{"compound": "H/InN(0001)", "system": "reaction Ga(C2H5)3(g) + H* → Ga(C2H5)2* + C2H6(g) (exchange with a surface group; the molecule's C atom bonds to the surface group's H atom, and the rest of the molecule stays on the surface) at a surface In atom, fractional H surface coverage 0.75, slab supercell with 1.30 nm² surface area per side", "method": "r²SCAN+rVV10", "transition-state Bader charge of the reacting In atom [e]": 1.15, "transition-state Bader charge of the reacting H atom [e]": -0.17, "transition-state Bader charge of the reacting Ga atom [e]": 1.13, "transition-state Bader charge of the reacting C atom [e]": -0.28}